DFT results

crystal  symmetry  functional  result
MgNiSi2O6  #15  r²SCAN+U  elastic constant (C44) 98.6 GPa; elastic constant (C55) 75.2 GPa; elastic constant (C66) 75.5 GPa; elastic constant (C15) 43.1 GPa; elastic constant (C25) 29.6 GPa; elastic constant (C35) 30.8 GPa
HgBeTe2  #8  r²SCAN+rVV10  elastic constant (C46) 6.4 GPa